Simulation summary

| compound | space group | case | functional | bulk modulus [GPa] |
|---|---|---|---|---|
| ordered CdSe$_{0.5}$S$_{0.5}$ | #156 | 1/1 SL | PET-OMAD-S (machine-learned potential) | 55 |
| RuNiSrSiGe | #44 | 1/1 SL | SevenNet-0 (machine-learned potential) | 65 |